First-principles data

## Cs4Mg2Cd2Sb3As (Fmm2)
r2SCAN meta-GGA results
calculated Eg: 0.62 eV

## CaMgSb(100) surface (I4/mmm), 4.4 Å film
r2SCAN meta-GGA results
average nearest-neighbour interatomic distance: 3.005 angstrom
slab thickness between the outermost nuclei: 2.438 angstrom
minimum atomic pair distance r_min: 2.949 angstrom

## In6N3PAs2 (P31m)
DFT (PBEsol) results
bulk modulus K: 80 GPa

## K3Au3As2 (R-3m)
r2SCAN+D3(BJ) results
calculated maximum gap around the Fermi energy: 1.293 eV
calculated HOMO-LUMO gap: 1.293 eV

## Zn2STe (R3m), Sb substituting for S (site 1 of 2), 1 in 8
DFT-LDA results
remark: doubtful
total spin magnetic moment of the cell: 0.000 μ_B
maximum local spin moment: 0.000 μ_B

## Ag7Al (C2/m), neutral vacancy on the Ag sublattice (VAg) (next to 10 Ag and 2 Al), 32-atom cell, Ag-rich
DFT (PBEsol) results
defect formation enthalpy ΔHf: 0.94 eV

## Fe2CoPd (P4/mmm)
mBEEF results
near-Fermi-level density of states (DOS, window half-width ≈ 0.4 eV): 0.580 states/eV per atom
electron spin polarization in an energy window around EF: -58.10 %
maximum local spin moment: 3.230 μ_B

## PdAg8 (I4/mmm)
r2SCAN meta-GGA results
V/N: 17.0 Å³ per atom

## Cu2GeSSe2 (Cm)
DFT-LDA results
near-Fermi-level density of states (DOS, window half-width ≈ 0.4 eV): 0.260 states/eV per atom

## Fe2TlSe2 (I4/mmm), Zn substitutional on Fe (ZnFe), 1 in 10
DFT (PBEsol) results
remark: doubtful: it relaxed to a cell whose proportions differ from the given one's by over 8%
near-Fermi-level density of states (DOS, window half-width ≈ 0.4 eV): 0.584 states/eV per atom
electron spin polarization in an energy window around EF: 8.44 %
total spin magnetic moment of the cell: 23.9 μ_B
maximum local spin moment: 2.523 μ_B

## Au2Cu2Sn3Bi(11-20) surface (P3m1), 8.6 Å film
r2SCAN meta-GGA results
work function φ: 4.50 eV

## TaNbW2Se8 (P3m1), Mo substituting for W (site 2 of 2), 1 in 8
optPBE-vdW results
remark: doubtful: the cells may differ in a second way, such as a distortion that only some of them made, so their differences needn't come from the stated change
near-Fermi-level density of states (DOS, window half-width ≈ 0.4 eV): 0.382 states/eV per atom

## Cd2SiGeP3As (P1)
HSE06 hybrid DFT results
θD from elastic constants: 346.2 K

## Y2ZrSb3 (I4/mmm), Pb substitutional on Sb (PbSb) (next to 2 Y and 4 Zr), 1 in 15
DFT (PBEsol) results
near-Fermi-level density of states (DOS, window half-width ≈ 0.4 eV): 0.367 states/eV per atom

## LN-type ZnTiO3, Mo substitutional on Zn (MoZn), 1 in 8
DFT (PBEsol) results
total spin magnetic moment of the cell: 2 μ_B

## BeHg6Te7 (R3), Zn substitutional on Hg (ZnHg) (site 1 of 2), 1 in 12
evGW0@r2SCAN results
calculated maximum gap around the Fermi energy: 0.407 eV
calculated HOMO-LUMO gap: 0.407 eV